Calculated properties

crystal & space group & case & theory & remark & surface energy per unit area [J m⁻²] \\
\hline
orthorhombic Co3Ni13 & No. 38 & (101) surface plane & r2SCAN & - & 2.25 \\
cubic Laves phase HfFe2 & - & (211) surface plane & r2SCAN & - & 2.67 \\
monoclinic K5BaTaP4 & No. 9 & (010) surface plane & r2SCAN & - & 0.28 \\
LuCu6O8 & Fm-3m & (331) surface & r2SCAN+U+rVV10 & - & 1.17 \\
Nd2MgTiO6 & P21/c & (11-3) surface & r2SCAN & - & 1.34 \\
Ba2GaGeP & P21/m & (10-1) surface & r2SCAN & - & 0.47 \\
orthorhombic Mo2BC & No. 63 & (101) surface plane & PBEsol & - & 2.15 \\
hexagonal Zr3GaC2 & No. 194 & (0001) surface plane & r2SCAN & - & 1.92 \\
Ti3AuN & Pm-3m & (111) surface & r2SCAN & - & 2.39 \\
monoclinic CuCdAlTe3 & No. 9 & (13-3) surface plane & r2SCAN & - & 0.35 \\
tetragonal TbNi2Ge2 & No. 139 & (103) surface plane, spin polarization neglected & r2SCAN & - & 1.22 \\
orthorhombic Zr6O & No. 17 & (010) surface plane & r2SCAN & - & 1.88 \\
monoclinic Hf4NiGe4 & No. 12 & (20-1) surface plane, spin polarization neglected & PBEsol & - & 1.65 \\
tetragonal KAg2SbS4 & No. 121 & (100) surface plane & r2SCAN+rVV10 & - & 0.32 \\
L12 NiPd3 & - & (100) surface plane & r2SCAN & - & 1.80 \\
monoclinic Sc5HfN4 & No. 12 & (001) surface plane & r2SCAN & - & 1.80 \\
tetragonal HfNiSi2 & No. 129 & (111) surface plane, spin polarization neglected & r2SCAN & - & 1.83 \\
cubic Ag7Cd & No. 225 & (100) surface plane & r2SCAN & - & 0.98 \\
orthorhombic La3Zn11 & No. 71 & (110) surface plane & r2SCAN+rVV10 & - & 1.32 \\
Fe2BeSi & I4/mmm & (102) surface & r2SCAN & - & 2.34 \\
cubic Ni7InSi16 & No. 225 & (111) surface plane, spin polarization neglected & r2SCAN & - & 0.72 \\
Pb15CoS48 & Cm & (10-1) surface & r2SCAN+rVV10 & - & 0.24 \\
orthorhombic YSn2 & No. 63 & (041) surface plane & r2SCAN & - & 0.93 \\
monoclinic Ti3Nb2C4 & No. 12 & (101) surface plane & r2SCAN & - & 2.18 \\
MnIr7 & Fm-3m & (111) surface & r2SCAN & - & 2.43 \\
rhombohedral YInSe3 & No. 160 & (0001) surface plane & r2SCAN+D4 & may be polar & 0.23 \\
monoclinic Ba2Pd9Sb3 & No. 15 & (001) surface plane & PBEsol & - & 0.92 \\
tetragonal Pt3Sb & No. 139 & (103) surface plane & r2SCAN & perhaps lowered by a distortion & 0.60 \\
CuZn7Sn8As16 & I-4 & (211) surface & r2SCAN & - & 0.78 \\
cubic ordered GaSb0.125As0.875 & No. 216 & (311) surface plane & r2SCAN+rVV10 & - & 0.94 \\
cubic CaHfIr2 & No. 225 & (111) surface plane & r2SCAN & - & 1.76 \\
orthorhombic Sc3S & No. 63 & (023) surface plane & r2SCAN+rVV10 & - & 1.27 \\